Computed values

DFT-r2SCAN gives rubidium barium arsenide (RbBaAs) (P4/nmm) a softest optical mode frequency at q = 0 (negative if unstable) of 41.93 cm-1, a mean κ$_{lat}$ (T = 300 K) of 1.450 W/m·K, a κ$_{L}$ (⊥ c, 300 K) of 1.573 W/m·K, a c-axis κ$_{lat}$ at 300 K of 1.205 W/m·K and a κ$_{l}$,avg (300 K, no isotope scattering) of 1.453 W/m·K.